DFT results

HCHO(a) → HCO(a) + H(a) on Ru(0001) precovered with 1.3 1,5-COD/nm², 1.59 nm² cell, cod: 1,5-cyclooctadiene
functional: rev-vdW-DF2
C-H separation at the saddle point for the dissociating bond: 1.54 Å
TS imaginary mode frequency with a frozen slab (absolute value): 692 cm^-1
q_Bader(ads) at the TS: -0.67 e
ΔE_ZPE‡ for the forward reaction: -0.15 eV

dissociation of adsorbed cyclo[CCCH2CH2CCHCH2CH] into cyclo[CCCH2CH2CCCH2CH]* and H* on Ir(100)
functional: rev-vdW-DF2
C-H separation at the saddle point for the dissociating bond: 1.44 Å
TS imaginary mode frequency with a frozen slab (absolute value): 677 cm^-1
q_Bader(ads) at the TS: -0.59 e
ΔE_ZPE‡ for the forward reaction: -0.12 eV

reaction Rh(CH2CHCHCH2)(Cp)* + O* → Rh(CH2CHCCH2)(Cp)* + OH* on Rh(211) precovered with 7.9 O per nm², 1.78 nm² surface supercell
functional: rev-vdW-DF2
remark: the barrier may be too high, as the path starts above the reactants' lowest state; the layer rearranges into a higher form than its reference, and a lower one may exist
C-H separation at the saddle point for the dissociating bond: 1.36 Å
H–O distance in the transition state, forming bond: 1.20 Å
TS imaginary mode frequency with a frozen slab (absolute value): 1330 cm^-1
q_Bader(ads) at the TS: -0.32 e
ΔE_ZPE‡ for the forward reaction: -0.20 eV

the reaction Zr(N(CH3)2)3(Cp)* → Zr(CH3NCH2)(N(CH3)2)2(Cp)* + H* on Al-terminated D023-ZrAl3(110)
functional: rev-vdW-DF2
C-H separation at the saddle point for the dissociating bond: 1.54 Å
TS imaginary mode frequency with a frozen slab (absolute value): 989 cm^-1
q_Bader(ads) at the TS: -1.51 e
ΔE_ZPE‡ for the forward reaction: -0.15 eV